WMoSe2Te2, two-dimensional crystal by HSEsol → ionization potential (IP) 5.34 eV
CuSbBr4, two-dimensional crystal by AM05 → ionization potential (IP) 4.70 eV
AgBiCl4, two-dimensional crystal, keeping the NaBiCl4 lattice by PBE → ionization potential (IP) 5.98 eV
GaAlTe2, two-dimensional crystal, under an in-plane biaxial strain of +1.6% by PBE+D3(BJ) (remark: doubtful) → ionization potential (IP) 5.39 eV
HfSe2, sheet by PBE+D3(BJ) → ionization potential (IP) 5.47 eV
gallium selenide (GaSe), two-dimensional crystal by PW91 → ionization potential (IP) 5.87 eV
Sn2PtSSe5, two-dimensional crystal by PBE (remark: doubtful) → ionization potential (IP) 5.63 eV
platinum diselenide (PtSe2), two-dimensional crystal by PBE → ionization potential (IP) 5.73 eV
bismuth telluride (Bi2Te3), two-dimensional crystal, uniaxial strain of +2% parallel to the shortest primitive vector by HSE06@PBE → ionization potential (IP) 5.62 eV
zirconium diselenide (ZrSe2), two-dimensional crystal, keeping the SnSe2 lattice by r2SCAN → ionization potential (IP) 6.14 eV
indium monoselenide (InSe), two-dimensional crystal by PBE → ionization potential (IP) 5.94 eV
Zr3Cl4F2, sheet, +1.5% uniaxial strain in its plane, at right angles to a shortest lattice vector by r2SCAN → ionization potential (IP) 4.19 eV